Calculated properties

HSE06 gives a Si vacancy near the SiO2/Si(111) interface (0.7 Å into the Si from interface 2, at a site bonded to 1 O + 3 Si, Fermi level at the VBM of Si, against Si) (remark: one site in one model; a nearby site is lower; a lower state of another sort isn't counted; the defect moves or rebonds away from this site; not checked against measurements) a formation energy of the defect with charge q = +2 of 4.28 eV. RPBE predicts that an isolated Co adatom on Co(0001) with in-surface Sb at a concentration of 1/4 ML (remark: the adatom is metastable, as it's lower once it enters or rearranges the surface; the added element's arrangement is assumed) has an energy change for site exchange with a surface atom of -1.425 eV. r2SCAN predicts that boron incorporated on the gallium sublattice next to a gallium interstitial in wurtzite GaN (P6_3mc) (charge 0, Cs symmetry, local vibrational mode: the 2nd highest of 4, mostly of atoms other than the defect's B) has a fraction of the mode's kinetic energy on one N atom 1.32 Å from the defect B atom of 0.70, a modal KE fraction (nearby N, higher value of 2) of 0.09, a mode kinetic energy fraction on the smaller contributor of 2 nearby N atoms of 0.09 and a kinetic energy fraction of the mode localized on a Ga atom near the defect of 0.02. rev-vdW-DF2 gives the reaction Mo((CH3)3CN)2(N(CH3)2)2* → Mo((CH3)3CN)(N(CH3)2)2* + (CH3)3CN* on Mo(110) precovered with 4.6 CO per nm² (1.75 nm² cell) (remark: this method missed its lab check on clean surfaces' barriers) a reaction barrier measured from the adsorbed reactant of 0.69 eV and an E_TS(covered) − E_TS(clean), both relative to the gas phase of 0.21 eV. PBEsol on r2SCAN geometries gives osmium incorporated on the carbon sublattice in Ta2C (P-3m1) (remark: not checked against measurements) a dissolution energy of Os with bulk Os and diamond as reference states of 7.65 eV. rev-vdW-DF2 gives an ordered monolayer of the thiol C4H10S (R-SH → RS* + H*, R = butyl, H* on a surface anion) on unfunctionalized AlN(10-10) (2.59 molecules per nm², 2 per cell) (remark: this kind of calculation missed its lab check) a film thickness from the topmost atom of the uncoated substrate to the topmost atom of the monolayer, ignoring hydrogen of 5.3 Å. DD-PBE0 on HSE06 geometries predicts that F on O's site next to N on O's site in HfSiO4 (I41/amd) (charge -1, spin 1/2, about Cs symmetry) (remark: this charge is never the stable one) has a combined contribution of all fluorine atoms to the net spin magnetisation of 0.00 electrons, a combined contribution of all hafnium atoms to the net spin magnetisation of 0.05 electrons, a combined contribution of all nitrogen atoms to the net spin magnetisation of 0.07 electrons, a combined contribution of all oxygen atoms to the net spin magnetisation of 0.33 electrons and a combined contribution of all silicon atoms to the net spin magnetisation of 0.54 electrons. HSE06 gives carbon incorporated on the oxygen sublattice next to tungsten incorporated on the hafnium sublattice in ordered Hf0.5Zr0.5O2 (Pc) (an ordered alloy, in its lowest form at each charge) (remark: the supercell may bias an open shell's anisotropy; not checked against measurements) a ∂E^f/∂ε_biax, (001) plane, tensile ε > 0, q = -1, E_F = VBM of -72 meV/% and a strain derivative of the defect formation energy under uniaxial tension along [100], charge state -1, Fermi level at the VBM of -8 meV/%. rev-vdW-DF2 predicts that the ZrF2–F bond-breaking step ZrF3* → ZrF2* + F* on Al-terminated D023-ZrAl3(110) (remark: this method puts whole depositions too far uphill) has a ΔE_r (each adsorbed species calculated separately) of -0.03 eV. r2SCAN gives an O atom (bonded to 1 In and 3 Zn; 3.39 Å from the defect) at interstitial H (charge +1; as a hydroxyl; nearest metals In at 2.6 Å, Zn at 2.6 Å, In at 2.6 Å, In at 2.7 Å and In at 3.2 Å) in amorphous In-Zn oxide (In:Zn = 1:1) (remark: not checked against measurements; a learned potential made the glass; without the cell's charged background, about 0.2 eV higher per unit of positive charge; with the core hole its sign may differ) an O 1s BE shift (initial state only) vs. mean O BE of the defect-free film of 0.12 eV and an O 1s BE shift (initial state only, same atom, defective minus pristine) of -0.09 eV. rev-vdW-DF2//r2SCAN+rVV10 predicts that the etch reaction AlF3(s) + CH3COOH(g) → AlF2(CH3COO)(g) + HF(g) of AlF3(s) (R-3c) (remark: only r2SCAN+rVV10 has a lab check's verdict) has a ΔE_rxn per atom removed (overall reaction) of 2.42 eV. PBEsol + defect scattering theory predicts that N at a vacancy of Pd near Pd on Al's site in Al3Pd2 (P-3m1) (replacing one 2d Al atom) (remark: not checked against measurements) has an isotropic average of the dilute-limit defect resistivity per at.% of 34.7 μΩ cm per at.%. harmonic transition-state theory on rev-vdW-DF2 gives the reaction MoF6* → MoF5* + F* on Si-terminated tetragonal MoSi2(112) precovered with 19.4 Mo per nm² (1.24 nm² cell) (remark: this method missed its lab check on clean surfaces' barriers; an adsorbed state may be short-lived; may be too fast, as any rise to the separated fragments isn't counted; further bonds break past the saddle) a log₁₀ of the forward rate constant k_f (s⁻¹) at 200 °C of 12.5, a log₁₀ of the forward rate constant k_f (s⁻¹) at 300 °C of 12.6 and a log₁₀ of the forward rate constant k_f (s⁻¹) at 400 °C of 12.7. r2SCAN+rVV10 predicts that the band of the symmetric C-H stretch of CH3 bonded to Si (the lower in wavenumber of 2 such; one mode per cell) at the reacting site after the step O-H* + O-SiMe2(NMe2)* → (O)2SiMe2* + HNMe2 (earlier: SiMe2(NMe2)2 binds at O-H and loses NMe2 as HNMe2) on a-InGaZnO4 (6.9 OH/nm²) (1.2 nm² cell) (remark: one small patch, and a learned potential made the glass; the product may have lower forms) has an average bond length for the stretching mode of 1.098 Å and a Cartesian IFC between the bonded atoms in the bond direction of 29.3 eV/Å². LDA gives antipolar Pbca HfO2 co-doped with 6.25% Gd on the cation sublattice and 3.12% F on the anion sublattice (stress-free, one quasi-random Hf30Gd2O62F2 cell) (remark: not checked against measurements) a short lattice constant of the pseudocubic cell of 4.973 Å, a second-longest pseudocubic lattice parameter of 5.031 Å and a max(a_pc, b_pc, c_pc) of 5.197 Å. HSE06 (partly with r2SCAN force constants) + T-matrix and Boltzmann transport predicts that C on Al's site in α-Al2O3 (R-3c) (charge -1, no free-carrier scattering, 1e20 defects/cm³) (remark: the same calculation in r2SCAN missed its lab check on dopants that give free carriers; the defect's scattering is probably a little low) has an in-plane (⊥ c) lattice thermal conductivity at 300 K of 27.9 W m⁻¹ K⁻¹ and a κ_ph(300 K) along c of 29.0 W m⁻¹ K⁻¹.